DFT results

W_Ni at the Σ5 (210)[001] STGB of CsCl-type NiAl (most stable site, one solute atom per 0.73 nm²) was studied in DFT-r2SCAN, where its shortest W-Ni distance from the solute equals 2.42 Å, its shortest W-Al distance from the solute equals 2.55 Å, its Bader charge of the W solute equals -1.95 e and its Voronoi volume of the W solute equals 13.2 Å³.